DFT results

According to evGW0@r2SCAN, a N(O) center (site 5 of 5) in MgZrTiO5 (space group Cmc21, #36) (10% N) has a calculated maximum bandgap in the neighbourhood of the Fermi energy of 2.565 eV and a calculated electronic gap between occupied and empty levels of 2.565 eV.
According to PBE0, a Sr(Ba) center in rhombohedral BaBiO3 (1 in 6) has a calculated maximum bandgap in the neighbourhood of the Fermi energy of 1.841 eV and a calculated electronic gap between occupied and empty levels of 1.841 eV.